Q: What does DFT (LDA) give for a two-dimensional (2D) nanosheet of bismuth tellurium chloride (BiTeCl) [P6_3mc, #186] (1L) (remark: doubtful)?
A: The ionisation energy is 7.06 eV.

Task: estimate the MS2 result for a sheet of HfSSe [P3m1] (5 layers) (remark: doubtful: it includes the strain energy of another functional's geometry).
Answer: cleaving energy 0.00 J/m^2